We ran a test of r2SCAN's magnetic order (no splitting calculated) on Li2Fe2OSe3 [Pc, monoclinic] and found that its HSE06 mean altermagnetic band splitting is 0.000 eV.

When Cs3CuBr2F3 [P2/m] is calculated with r2SCAN, the computed band gap is 1.13 eV.

We ran r2SCAN on MnFeSiN3 [Cc] and found that its density is 4.68 g/cm³ and its cohesive energy is 5.21 eV atom⁻¹.

When LaRhIrSnGe [P4/nmm] is calculated with r2SCAN, the ΔH_f is -0.85 eV atom⁻¹.